Simulation summary

With ωB97X-D3(BJ), we obtain for gaseous NiBr⁻ (triplet, anion of: nickel monobromide) (remark: a ground state's spin is unsure) a distance between the nickel and bromine atoms of 2.371 Å. With ωB97X-D3(BJ), we obtain for gaseous NiBr(NH2) (name: amidobromonickel) a distance between the nickel and bromine atoms of 2.250 Å, a distance between the nickel and nitrogen atoms of 1.775 Å and a bromine–nickel–nitrogen angle of 180 deg. Calculations on gaseous NiBr2 (name: nickel dibromide) with ωB97X-D3(BJ) yield a Ni–Br interatomic distance (central atom to ligand) of 2.201 Å and a bromine–nickel–bromine angle of 180 deg.